We ran LAK on r2SCAN geometries on an O atom (bonded to 1 In, 1 Ga and 1 Zn; 3.28 Å from the defect) at interstitial H (charge +1; as a hydroxyl; nearest metals In at 2.8 Å, In at 2.8 Å, Ga at 2.8 Å, In at 2.9 Å and Ga at 2.9 Å) in amorphous InGaZnO4 of low density (4.75 g/cm³) (remark: such values missed their lab check; a learned potential made the glass) and found that its quadrupole coupling C_Q of ¹⁷O is 3.57 MHz.